## MoFeIrPb (space group R3m), on the lattice of MoFeIrGe
PBEsol+DMFT results
max. long-lived d moment (PM state): 1.900 Bohr magnetons
largest instantaneous d-shell magnetic moment: 2.352 Bohr magnetons
m*/m_band: 3.146

## strontium chromium rhenium oxide (space group Fm-3m)
PET-OMat-S (machine-learned potential) results
average volume per atom: 12.4 Å³ per atom

## CaS3Sn2 (space group P-3m1)
HISS results
Debye characteristic temperature from elastic data: 331.4 K

## Ag6AlCd (space group P4/mmm)
r2SCAN results
density: 9.438 g/cm³
mean nearest-neighbour (NN) spacing: 2.865 Å
length of lattice vector a: 4.113 Å
length of lattice vector c: 8.182 Å
Al-site bond length averaged over the 12 nearest neighbours: 2.870 Å

## AlCSc2Y (space group P4/mmm)
vdW-DF2 results
bulk modulus: 84 GPa

## IrBiS (space group P213), -3.6% uniaxial strain along [001], other dimensions held
PBEsol results
remark: doubtful
orientationally averaged effective hole mass (harmonic average): 0.390 m0

## α-oxygen (space group C2/m), pressurized to 1.5 GPa
rVV10 results
max. atomic spin moment ms: 0.645 Bohr magnetons

## AgBr6CuIr (space group R3), under biaxial strain of +2.4% in the (0001) plane
optB88-vdW results
remark: doubtful: the smearing may have much effect on the result
spin polarization around the Fermi energy: -32.92 %
max. atomic spin moment ms: 0.281 Bohr magnetons